Relaxed structures from a DFT study of Al(CH3)2 adsorbed on Al-terminated Al3Ti(110) precovered with 3.6 CH3CH(CH3)O per nm²

They can include metastable forms and reference structures, such as a clean host or a free molecule. Learned potentials proposed many of the starting structures, and made any amorphous part.

A slab (Al67C17H41O5Ti18), relaxed in rev-vdW-DF2 with the first 48 atoms held:
148
Lattice="10.842 0 0 -2.7105 12.9145 0 0 0 27.5" pbc="T T F"
Al 1.355 2.152 6
Al 4.066 2.152 6
Al 6.776 2.152 6
Al 9.487 2.152 6
Al -1.355 6.457 6
Al 1.355 6.457 6
Al 4.066 6.457 6
Al 6.776 6.457 6
Al -1.355 10.762 6
Al 1.355 10.762 6
Al 4.066 10.762 6
Al 6.776 10.762 6
Al 0 0 7.355
Ti 2.711 0 7.355
Al 5.421 0 7.355
Ti 8.132 0 7.355
Ti 0 4.305 7.355
Al 2.71 4.305 7.355
Ti 5.421 4.305 7.355
Al 8.132 4.305 7.355
Al 0 8.61 7.355
Ti 2.711 8.61 7.355
Al 5.421 8.61 7.355
Ti 8.131 8.61 7.355
Al 1.355 2.152 8.71
Al 4.066 2.152 8.71
Al 6.776 2.152 8.71
Al 9.487 2.152 8.71
Al -1.355 6.457 8.71
Al 1.355 6.457 8.71
Al 4.066 6.457 8.71
Al 6.776 6.457 8.71
Al -1.355 10.762 8.71
Al 1.355 10.762 8.71
Al 4.066 10.762 8.71
Al 6.776 10.762 8.71
Ti 0 0 10.066
Al 2.711 0 10.066
Ti 5.421 0 10.066
Al 8.132 0 10.066
Al 0 4.305 10.066
Ti 2.71 4.305 10.066
Al 5.421 4.305 10.066
Ti 8.132 4.305 10.066
Ti 0 8.61 10.066
Al 2.711 8.61 10.066
Ti 5.421 8.61 10.066
Al 8.131 8.61 10.066
Al 1.356 2.154 11.416
Al 4.057 2.157 11.423
Al 6.775 2.176 11.422
Al 9.474 2.179 11.422
Al 1.365 6.446 11.391
Al 4.057 6.442 11.387
Al -1.351 6.462 11.37
Al -1.339 10.763 11.372
Al 1.379 10.765 11.397
Al 4.059 10.768 11.401
Al 6.77 6.472 11.485
Al 6.781 10.764 11.45
Ti -0.009 4.329 12.748
Ti 2.724 8.588 12.683
Ti 0 12.906 12.695
Ti 5.422 12.899 12.743
Al 2.699 4.28 12.814
Ti 5.409 4.323 12.759
Ti 8.165 8.613 12.786
Al 5.422 0.018 12.929
Al 8.112 4.402 12.904
Al 0.053 8.646 12.941
Al 5.421 8.606 13.024
Al 8.115 12.901 13.041
Al -1.316 6.474 13.975
Al -1.298 10.83 13.953
Al 1.309 2.239 14.094
Al 4.128 2.247 14.107
Al 6.788 2.196 14.123
Al 9.51 2.19 14.101
Al 4.033 6.39 14.092
Al 1.328 6.468 14.066
Al 1.315 10.836 14.053
Al 4.091 10.813 14.069
Al 6.758 10.76 14.237
Al 6.765 6.494 14.386
O 2.677 10.579 15.344
O 2.721 2.027 15.387
O 2.619 6.294 15.444
O 8.175 2.324 15.458
Al 8.363 8.832 15.453
H 2.642 0.038 15.989
H 7.996 4.31 16.022
O 7.084 10.142 16.044
H 2.008 4.409 16.07
H 4.292 8.526 16.103
H 1.841 8.87 16.169
H 6.593 12.817 16.259
C 6.816 6.546 16.441
C 2.708 1.034 16.468
C 8.152 3.336 16.52
H 4.418 4.607 16.534
C 2.39 5.339 16.533
H -0.235 8.285 16.55
C 2.505 9.69 16.5
H 4.869 0.897 16.635
H -0.532 3.55 16.563
H 0.563 1.174 16.715
H 6.203 5.718 16.82
H 6.042 3.057 16.879
H 0.392 6.09 16.936
H 7.819 6.423 16.877
H 6.379 7.472 16.86
C 3.842 9.119 16.914
C -1.211 8.576 16.968
C 3.695 5.047 17.238
H 4.537 9.928 17.173
C 7.307 10.986 17.215
H 8.365 11.319 17.174
H 5.349 11.939 17.172
C 6.415 12.216 17.164
C 3.994 1.136 17.262
C 1.477 1.261 17.322
C 9.475 3.36 17.256
H 0.902 10.934 17.262
C 6.986 3.033 17.44
C 1.339 5.911 17.468
H -1.053 9.506 17.54
C 1.842 10.482 17.612
H 4.115 2.148 17.673
H 4.125 5.967 17.663
H -1.507 7.794 17.686
H 1.497 2.262 17.784
H 9.65 2.406 17.778
H 3.721 8.467 17.793
H 7.103 2.034 17.89
H 1.68 6.863 17.904
H 9.464 4.169 18.004
H 2.513 11.282 17.96
H 6.611 12.85 18.043
H 3.973 0.423 18.099
H 1.429 0.506 18.123
H 3.53 4.332 18.059
H 6.927 3.782 18.245
H 1.138 5.205 18.289
H 7.666 9.252 18.488
H 1.606 9.822 18.462
C 7.09 10.185 18.493
H 6.028 9.938 18.629
H 7.414 10.783 19.359

A slab (Al67C17H41O5Ti18), relaxed in rev-vdW-DF2 with the first 48 atoms held:
148
Lattice="10.842 0 0 -2.7105 12.9145 0 0 0 27.5" pbc="T T F"
Al 1.355 2.152 6
Al 4.066 2.152 6
Al 6.776 2.152 6
Al 9.487 2.152 6
Al -1.355 6.457 6
Al 1.355 6.457 6
Al 4.066 6.457 6
Al 6.776 6.457 6
Al -1.355 10.762 6
Al 1.355 10.762 6
Al 4.066 10.762 6
Al 6.776 10.762 6
Al 0 0 7.355
Ti 2.711 0 7.355
Al 5.421 0 7.355
Ti 8.132 0 7.355
Ti 0 4.305 7.355
Al 2.71 4.305 7.355
Ti 5.421 4.305 7.355
Al 8.132 4.305 7.355
Al 0 8.61 7.355
Ti 2.711 8.61 7.355
Al 5.421 8.61 7.355
Ti 8.131 8.61 7.355
Al 1.355 2.152 8.71
Al 4.066 2.152 8.71
Al 6.776 2.152 8.71
Al 9.487 2.152 8.71
Al -1.355 6.457 8.71
Al 1.355 6.457 8.71
Al 4.066 6.457 8.71
Al 6.776 6.457 8.71
Al -1.355 10.762 8.71
Al 1.355 10.762 8.71
Al 4.066 10.762 8.71
Al 6.776 10.762 8.71
Ti 0 0 10.066
Al 2.711 0 10.066
Ti 5.421 0 10.066
Al 8.132 0 10.066
Al 0 4.305 10.066
Ti 2.71 4.305 10.066
Al 5.421 4.305 10.066
Ti 8.132 4.305 10.066
Ti 0 8.61 10.066
Al 2.711 8.61 10.066
Ti 5.421 8.61 10.066
Al 8.131 8.61 10.066
Al 1.358 2.131 11.42
Al 4.077 2.145 11.422
Al 9.501 2.131 11.424
Al 6.778 2.15 11.416
Al 1.36 6.451 11.402
Al 4.042 6.453 11.394
Al 6.76 6.457 11.373
Al 1.365 10.776 11.393
Al 4.059 10.77 11.389
Al 6.774 10.762 11.359
Al 9.481 6.457 11.452
Al -1.349 10.752 11.484
Ti 0.001 4.327 12.742
Ti 5.423 4.313 12.694
Ti 2.696 8.63 12.682
Ti 5.439 12.898 12.746
Al 5.441 0.009 12.826
Ti 8.092 8.61 12.778
Ti 0.017 12.899 12.76
Al 2.712 4.282 12.925
Al 5.362 8.581 12.94
Al -2.685 12.831 12.902
Al 8.151 4.325 13.046
Al -0.003 8.621 13.029
Al 6.711 6.388 13.954
Al 6.738 10.749 13.952
Al 1.365 2.108 14.116
Al 4.027 2.051 14.11
Al 6.829 2.074 14.099
Al 9.477 2.126 14.106
Al 1.327 6.405 14.075
Al 4.097 6.383 14.052
Al 1.377 10.824 14.112
Al 4.1 10.775 14.068
Al -1.348 6.487 14.249
Al -1.352 10.739 14.369
O 5.429 2.235 15.414
O 2.741 6.563 15.367
Al 7.842 8.418 15.437
O 2.81 10.797 15.449
O -0.007 2.028 15.457
H 5.358 4.239 15.967
H -0.002 0.049 16.072
O 9.133 7.132 16.051
H 3.553 8.278 16.197
H 1.09 8.572 16.187
H 9.579 4.454 16.297
C -1.478 10.746 16.416
H 6.627 0.139 16.519
C -0.007 1.046 16.547
C 5.4 3.253 16.472
C 2.913 7.439 16.527
H 5.62 9.099 16.53
H 5.09 11.713 16.6
H 8.687 1.135 16.735
H 3.247 3.225 16.718
H 7.557 3.29 16.651
H 2.146 1.076 16.766
H 8.345 10.882 16.812
H -0.883 11.596 16.774
H -1.056 9.838 16.884
C 3.007 11.129 16.861
H 1.4 12.562 16.886
C 1.566 7.965 16.972
C 6.576 8.743 16.95
C 4.154 12.106 17.025
C 9.763 5.06 17.198
H -0.007 5.31 17.213
H 7.832 5.991 17.192
H 4.559 6.225 17.243
C 8.894 6.307 17.231
H 0.897 7.127 17.206
C 4.157 3.053 17.314
C 6.671 3.169 17.291
C 1.245 1.235 17.378
C 9.578 1.205 17.373
H 3.273 10.179 17.363
H 0.921 10.923 17.412
C 1.722 11.67 17.448
H 6.359 7.825 17.52
C 3.616 6.651 17.618
H 4.131 2.031 17.721
H 6.921 9.504 17.669
H 6.741 2.204 17.815
H 1.274 2.256 17.793
H 9.569 2.175 17.892
H 1.673 8.581 17.879
H 6.681 3.975 18.042
H 2.97 5.83 17.967
H 9.522 0.403 18.126
H 9.545 4.44 18.082
H 4.32 12.303 18.096
H 1.264 0.515 18.21
H 4.152 3.763 18.154
C 9.118 7.122 18.498
H 3.852 7.305 18.471
H 8.533 8.05 18.489
H 1.877 11.957 18.5
H -0.663 7.382 18.619
H 8.809 6.532 19.375

A slab (Al67C17H41O5Ti18), relaxed in rev-vdW-DF2 with the first 48 atoms held:
148
Lattice="10.842 0 0 -2.7105 12.9145 0 0 0 27.5" pbc="T T F"
Al 1.355 2.152 6
Al 4.066 2.152 6
Al 6.776 2.152 6
Al 9.487 2.152 6
Al -1.355 6.457 6
Al 1.355 6.457 6
Al 4.066 6.457 6
Al 6.776 6.457 6
Al -1.355 10.762 6
Al 1.355 10.762 6
Al 4.066 10.762 6
Al 6.776 10.762 6
Al 0 0 7.355
Ti 2.711 0 7.355
Al 5.421 0 7.355
Ti 8.132 0 7.355
Ti 0 4.305 7.355
Al 2.71 4.305 7.355
Ti 5.421 4.305 7.355
Al 8.132 4.305 7.355
Al 0 8.61 7.355
Ti 2.711 8.61 7.355
Al 5.421 8.61 7.355
Ti 8.131 8.61 7.355
Al 1.355 2.152 8.71
Al 4.066 2.152 8.71
Al 6.776 2.152 8.71
Al 9.487 2.152 8.71
Al -1.355 6.457 8.71
Al 1.355 6.457 8.71
Al 4.066 6.457 8.71
Al 6.776 6.457 8.71
Al -1.355 10.762 8.71
Al 1.355 10.762 8.71
Al 4.066 10.762 8.71
Al 6.776 10.762 8.71
Ti 0 0 10.066
Al 2.711 0 10.066
Ti 5.421 0 10.066
Al 8.132 0 10.066
Al 0 4.305 10.066
Ti 2.71 4.305 10.066
Al 5.421 4.305 10.066
Ti 8.132 4.305 10.066
Ti 0 8.61 10.066
Al 2.711 8.61 10.066
Ti 5.421 8.61 10.066
Al 8.131 8.61 10.066
Al 4.081 2.143 11.384
Al 1.356 2.152 11.444
Al 6.761 2.154 11.431
Al 9.471 2.152 11.382
Al 1.364 6.449 11.406
Al 4.071 6.467 11.415
Al 6.767 6.467 11.403
Al 9.482 6.451 11.391
Al -1.35 10.741 11.427
Al 1.355 10.741 11.418
Al 4.078 10.759 11.424
Al 6.772 10.758 11.419
Ti 8.135 0.012 12.716
Ti 5.412 4.324 12.708
Ti 8.142 8.591 12.745
Ti -0.004 12.906 12.732
Ti 0.005 4.312 12.821
Ti 2.713 8.598 12.766
Al 5.43 8.618 12.814
Al 0.004 8.566 12.85
Al 2.718 12.893 12.917
Al 0.002 0.023 13.038
Al 2.721 4.272 13.017
Al 8.103 4.306 12.979
Al 3.993 2.079 14.006
Al 9.455 2.173 13.987
Al 1.374 6.451 14.042
Al 9.48 6.462 14.02
Al 6.833 2.1 14.111
Al 4.064 6.5 14.125
Al 6.803 6.479 14.096
Al -1.346 10.726 14.131
Al 1.354 10.736 14.127
Al 4.024 10.671 14.113
Al 6.853 10.666 14.089
Al 1.338 2.114 14.214
O 5.357 2.39 15.265
O 5.454 10.821 15.38
O 5.464 6.61 15.45
O 0.012 10.487 15.482
Al 0.37 4.217 15.914
H 0.117 8.45 15.893
O 0.94 2.382 16.044
H 5.637 8.551 16.166
H 5.493 12.658 16.343
H 0.129 0.52 16.368
H 8.6 4.318 16.392
H 2.857 4.935 16.532
C 0.05 9.399 16.465
H 2.604 0.371 16.582
H 5.565 4.634 16.635
C 5.568 7.533 16.592
H 8.743 9.308 16.621
C 5.491 11.586 16.625
C 5.068 2.539 16.696
H 7.716 7.259 16.724
H 2.19 9.515 16.704
H 3.976 2.704 16.753
H 7.653 11.45 16.773
C 9.524 4.666 16.877
H 9.472 5.771 16.9
H 3.423 7.643 16.863
H 3.345 11.463 16.87
H 4.926 0.396 16.961
C 0.674 1.284 16.958
C 1.849 5.064 16.959
C 5.786 3.749 17.244
H 1.706 6.138 17.163
H 6.529 1.098 17.331
H 6.875 3.589 17.253
C -1.223 9.403 17.278
C 1.285 9.554 17.325
C 1.988 0.689 17.437
C 5.442 1.257 17.407
C 6.829 7.212 17.373
C 4.325 7.41 17.447
C 4.26 11.25 17.438
C 6.759 11.245 17.38
H 4.262 10.185 17.707
H 6.766 10.18 17.656
H 9.645 2.053 17.764
H 6.779 6.208 17.816
H 4.223 6.392 17.846
H 9.515 4.338 17.931
H 1.843 4.552 17.943
H -1.31 10.333 17.862
H 1.262 10.514 17.867
H 2.544 1.427 18.035
H -1.225 8.551 17.975
C -0.203 1.738 18.112
H 1.34 8.736 18.061
H -0.912 12.718 18.066
H 6.963 7.94 18.188
H 5.458 3.939 18.279
H 4.379 8.108 18.297
H 6.821 11.843 18.301
H 4.235 11.845 18.364
H 5.175 1.312 18.474
H 0.264 2.581 18.645
H 10.515 0.913 18.828

A slab (Al66C15H35O5Ti18), relaxed in rev-vdW-DF2 with the first 48 atoms held:
139
Lattice="10.842 0 0 -2.7105 12.9145 0 0 0 27.5" pbc="T T F"
Al 1.355 2.152 6
Al 4.066 2.152 6
Al 6.776 2.152 6
Al 9.487 2.152 6
Al -1.355 6.457 6
Al 1.355 6.457 6
Al 4.066 6.457 6
Al 6.776 6.457 6
Al -1.355 10.762 6
Al 1.355 10.762 6
Al 4.066 10.762 6
Al 6.776 10.762 6
Al 0 0 7.355
Ti 2.711 0 7.355
Al 5.421 0 7.355
Ti 8.132 0 7.355
Ti 0 4.305 7.355
Al 2.71 4.305 7.355
Ti 5.421 4.305 7.355
Al 8.132 4.305 7.355
Al 0 8.61 7.355
Ti 2.711 8.61 7.355
Al 5.421 8.61 7.355
Ti 8.131 8.61 7.355
Al 1.355 2.152 8.71
Al 4.066 2.152 8.71
Al 6.776 2.152 8.71
Al 9.487 2.152 8.71
Al -1.355 6.457 8.71
Al 1.355 6.457 8.71
Al 4.066 6.457 8.71
Al 6.776 6.457 8.71
Al -1.355 10.762 8.71
Al 1.355 10.762 8.71
Al 4.066 10.762 8.71
Al 6.776 10.762 8.71
Ti 0 0 10.066
Al 2.711 0 10.066
Ti 5.421 0 10.066
Al 8.132 0 10.066
Al 0 4.305 10.066
Ti 2.71 4.305 10.066
Al 5.421 4.305 10.066
Ti 8.132 4.305 10.066
Ti 0 8.61 10.066
Al 2.711 8.61 10.066
Ti 5.421 8.61 10.066
Al 8.131 8.61 10.066
Al 4.084 2.148 11.384
Al 6.756 2.156 11.406
Al 9.467 2.161 11.397
Al 1.362 6.447 11.411
Al 4.074 6.46 11.407
Al 6.761 6.467 11.411
Al 9.473 6.453 11.415
Al -1.35 10.742 11.427
Al 1.357 10.739 11.42
Al 4.081 10.758 11.417
Al 6.772 10.761 11.427
Al 1.357 2.149 11.472
Ti 2.723 -0.001 12.732
Ti 8.143 0.017 12.707
Ti 5.417 4.303 12.708
Ti -0.017 4.317 12.78
Ti 2.709 8.585 12.762
Al 5.423 8.612 12.826
Ti 8.131 8.596 12.758
Al -0.003 8.567 12.851
Al 2.727 12.888 12.925
Al 0.019 0.024 13.031
Al 2.699 4.245 13.007
Al 8.113 4.307 12.977
Al 4.008 2.067 14.016
Al 6.885 2.096 14.046
Al 9.504 2.173 14.026
Al 1.345 6.46 14.066
Al 4.037 6.451 14.095
Al 6.786 6.485 14.118
Al 9.478 6.469 14.072
Al -1.35 10.75 14.127
Al 1.361 10.716 14.125
Al 4.017 10.654 14.093
Al 6.843 10.673 14.104
Al 1.346 2.138 14.379
O 5.435 2.54 15.166
O 5.391 6.556 15.447
O 5.423 10.903 15.369
O 0.01 10.529 15.465
H -0.237 8.537 16.013
H 5.158 12.873 15.976
O 1.541 2.133 16.138
H 4.982 8.45 16.201
H 7.15 4.246 16.324
C 5.339 3.059 16.54
H 4.667 3.933 16.475
H 0.603 4.632 16.522
C -0.057 9.509 16.517
C 5.351 11.893 16.454
H 7.499 12.208 16.509
C 5.273 7.458 16.597
H 7.388 7.932 16.596
H 2.095 9.241 16.583
H -0.403 2.387 16.816
H 8.681 9.863 16.845
H 3.239 11.554 16.806
H 3.726 1.699 17.046
C 6.714 3.5 17.007
H 3.227 6.821 16.969
H 7.402 2.64 17.071
C 0.651 2.555 17.152
C 6.671 11.95 17.19
C 6.617 7.568 17.293
C 1.258 9.452 17.268
H 5.371 1.098 17.448
C 4.721 1.986 17.419
C 0.82 4.048 17.43
C -1.226 9.841 17.422
C 4.191 11.525 17.358
C 4.181 6.927 17.512
H 1.861 4.255 17.734
H 6.935 6.589 17.685
H 6.892 10.988 17.677
H 1.447 10.404 17.788
H 4.326 10.512 17.771
H 4.462 5.943 17.918
H -1.079 10.826 17.893
H 6.638 3.949 18.01
H 1.222 8.646 18.018
H 6.625 12.729 17.967
H 6.551 8.275 18.134
H 0.846 0.646 18.163
H 0.144 4.386 18.233
H -1.329 9.08 18.211
H 4.122 12.236 18.196
C 0.892 1.717 18.406
H 4.605 2.366 18.447
H 4.018 7.617 18.354
H 1.891 1.931 18.817
H 0.144 1.939 19.183
